Calculated properties

Nb2S3Te, two-dimensional (2D) nanosheet, uniaxially strained by -1.6% along a shortest lattice vector | HSE06 | calculated band gap: 0.0 eV
ScBN2 [#39] | LDA | density of states within about 0.2 eV of the Fermi level: 0.049 states/eV per atom
HfZrTi2Se8, sheet | GW (G₀W₀@r2SCAN) | calculated band gap: 1.0 eV
NaScAs2O7 [#5], +2% biaxial strain parallel to (001), zero out-of-plane strain | MN15-L | calculated smallest direct gap: 4.622 eV